cubic Ga4As3Bi (space group #215), Sn dopant on a Bi site (Sn_Bi), 1 in 4 by MS0 (remark: doubtful) → ΔE_sub 0.37 eV
hexagonal Sr5As3H (space group #193), S dopant on an As site (S_As), 1 in 12 by WC (remark: doubtful: it includes the strain energy of another functional's geometry) → ΔE_sub -0.52 eV
monoclinic Ni4Co2La3 (space group #12), Ba dopant on a La site (Ba_La) (site 2 of 2), 1 in 9 by GAM (remark: doubtful: it includes the strain energy of another functional's geometry) → ΔE_sub 1.71 eV
stannite SnFeCu2S4, Cd dopant on a Cu site (Cd_Cu), 1 in 8 by r²SCAN+rVV10 (remark: not the ground state; doubtful: it includes the strain energy of another functional's geometry) → ΔE_sub 0.25 eV
wurtz-stannite CdAg2GeS4, Bi dopant on a Ge site (Bi_Ge), 1 in 4 by r²SCAN → ΔE_sub 1.58 eV
tetragonal K2TeBr4I2 (space group #87), Bi dopant on a Te site (Bi_Te), 1 in 4 by r²SCAN → ΔE_sub -0.61 eV
hexagonal BiPtBa (space group #187), K dopant on a Ba site (K_Ba), 1 in 8 by PBEsol → ΔE_sub 1.80 eV
orthorhombic In7AgBa2 (space group #21), Sn dopant on an In site (Sn_In) (site 1 of 5), 1 in 21 by PBEsol → ΔE_sub -0.01 eV